[r²SCAN] Ir6Sn5B2 (space group P-62m, hexagonal): rms vibrational amplitude of iridium along a single axis at T = 298 K = 0.064 Å, rms vibrational amplitude of tin along a single axis at T = 298 K = 0.070 Å, rms vibrational amplitude of boron along a single axis at T = 298 K = 0.073 Å
[r2SCAN+rVV10] CdIn4I6 (space group P4/mnc, tetragonal): rms vibrational amplitude of cadmium along a single axis at T = 298 K = 0.160 Å, rms vibrational amplitude of indium along a single axis at T = 298 K = 0.223 Å, rms vibrational amplitude of iodine along a single axis at T = 298 K = 0.147 Å
[r²SCAN] Cu2ZnSnS4 (space group P-42m, tetragonal): rms vibrational amplitude of copper along a single axis at T = 298 K = 0.124 Å, rms vibrational amplitude of zinc along a single axis at T = 298 K = 0.106 Å, rms vibrational amplitude of tin along a single axis at T = 298 K = 0.089 Å, rms vibrational amplitude of sulfur along a single axis at T = 298 K = 0.094 Å
[r2SCAN+rVV10] TeSe2 (space group C2, monoclinic): rms vibrational amplitude of tellurium along a single axis at T = 298 K = 0.133 Å, rms vibrational amplitude of selenium along a single axis at T = 298 K = 0.141 Å
[r²SCAN] InPO4 (space group Pnma, orthorhombic): rms vibrational amplitude of indium along a single axis at T = 298 K = 0.078 Å, rms vibrational amplitude of phosphorus along a single axis at T = 298 K = 0.067 Å, rms vibrational amplitude of oxygen along a single axis at T = 298 K = 0.090 Å
[r²SCAN] ZnScAlS4 (space group Imma, orthorhombic): rms vibrational amplitude of zinc along a single axis at T = 298 K = 0.097 Å, rms vibrational amplitude of scandium along a single axis at T = 298 K = 0.091 Å, rms vibrational amplitude of aluminum along a single axis at T = 298 K = 0.092 Å, rms vibrational amplitude of sulfur along a single axis at T = 298 K = 0.084 Å
[r2SCAN+U] Ca3Mn2Si4O14 (space group C2/c, monoclinic): rms vibrational amplitude of calcium along a single axis at T = 298 K = 0.097 Å, rms vibrational amplitude of manganese along a single axis at T = 298 K = 0.071 Å, rms vibrational amplitude of silicon along a single axis at T = 298 K = 0.071 Å, rms vibrational amplitude of oxygen along a single axis at T = 298 K = 0.091 Å
[r2SCAN+U] CuNiFeF6 (space group P42nm, tetragonal): rms vibrational amplitude of copper along a single axis at T = 298 K = 0.086 Å, rms vibrational amplitude of nickel along a single axis at T = 298 K = 0.081 Å, rms vibrational amplitude of iron along a single axis at T = 298 K = 0.083 Å, rms vibrational amplitude of fluorine along a single axis at T = 298 K = 0.112 Å
[r2SCAN+U+rVV10] BiI3-type FeCl3: rms vibrational amplitude of iron along a single axis at T = 298 K = 0.125 Å, rms vibrational amplitude of chlorine along a single axis at T = 298 K = 0.134 Å
[r²SCAN] Co5Ga3 (space group Cmmm, orthorhombic): rms vibrational amplitude of cobalt along a single axis at T = 298 K = 0.069 Å, rms vibrational amplitude of gallium along a single axis at T = 298 K = 0.067 Å
[r²SCAN] Na3BiO4 (space group P2/c, monoclinic): rms vibrational amplitude of sodium along a single axis at T = 298 K = 0.113 Å, rms vibrational amplitude of bismuth along a single axis at T = 298 K = 0.067 Å, rms vibrational amplitude of oxygen along a single axis at T = 298 K = 0.086 Å
[r2SCAN+U] AlVAsO6 (space group P42nm, tetragonal): rms vibrational amplitude of aluminum along a single axis at T = 298 K = 0.056 Å, rms vibrational amplitude of vanadium along a single axis at T = 298 K = 0.052 Å, rms vibrational amplitude of arsenic along a single axis at T = 298 K = 0.048 Å, rms vibrational amplitude of oxygen along a single axis at T = 298 K = 0.061 Å